Task: estimate the PBE result for In<sub>4</sub>Al<sub>2</sub>As<sub>3</sub>N<sub>3</sub> [Cm].
Answer: volume per atom 20 Å3/atom

Q: What does PBE give for Zr<sub>4</sub>CN<sub>3</sub> [R-3m]?
A: The lattice parameter a is 3.275 Å and the length of lattice vector c is 32.07 Å.

Task: estimate the PBEsol result for a neutral Zn vacancy in MoSi2-type Ti2Zn [I4/mmm] (27-atom cell, Zn-rich) (remark: doubtful: it includes the strain energy of another functional's geometry).
Answer: formation energy 1.9 eV

Task: estimate the LDA result for RuCuAl<sub>2</sub> (110) [P4/mmm] (thickness t = 8.7 Å).
Answer: electronic density of states near the Fermi level (within about 0.2 eV) 0.439 states/eV per atom